Simulation summary

1. diffusion of the Al self-interstitial in bulk θ-CuAl2: DFT-r2SCAN (remark: this method missed its lab check; the defect's lowest form includes an antisite, and might come apart) migration barrier 0.89 eV
2. MoN [Pnma], silicon diffusion via vacancies, on Mo's site, paired with a vacancy of Mo, axes b < c < a: DFT-r2SCAN (remark: not checked against measurements; the perfect host can distort, which makes this less sure; a structure wasn't relaxed in its final electronic state; activation energies built on it missed their lab check) migration barrier (along [010]) 3.55 eV, upper bound on the migration barrier (in all three dimensions) 3.71 eV, top of the highest hop in which the guest moves (above the lowest guest-vacancy pair) 3.55 eV
3. rhombohedral perovskite LaAlO3, migration of the copper interstitial, path: the lowest for long-range travel, charge +1: DFT-HSE06 (remark: an unconfirmed saddle; not checked against measurements) migration barrier 1.19 eV
4. C54-TiSi2, vacancy-mediated gallium diffusion on the titanium sublattice, path: the lowest for long-range travel along one line: RPBE (remark: not checked against measurements) migration barrier 3.48 eV, migration volume (positive if pressure raises the barrier) 12.1 Å³, slope of the migration barrier with tensile biaxial strain in the (001) plane -139 meV/%, slope of the migration barrier with tensile strain under uniaxial stress along [100] -11 meV/%